oxygen vacancy close to the Si(001)–SiO2 interface in structural model 2, 1.4 Å into the Si from interface 1, total charge 0, reaction: Si-Si + HF → Si-F + H-Si | HSE06 + transition-state theory with a kT/h prefactor (remark: one path at one site in one model; may include a change elsewhere in the stack; not checked against measurements) | log10 of the zero-point-corrected forward rate per second (at 125 °C): -5.1 | log10 of the zero-point-corrected forward rate per second (at 400 °C): 2.5 | log10 of the zero-point-corrected reverse rate per second (at 125 °C): -10.1 | log10 of the zero-point-corrected reverse rate per second (at 400 °C): -0.4
gas-phase electron-impact dissociative ionization WO2(NH2)2 + e⁻ → O⁺ + WO(NH2)2 + 2e⁻ | ωB97M-V//ωB97X-D3(BJ) (remark: not checked against measurements) | thermochemical threshold energy at 0 K: 20.82 eV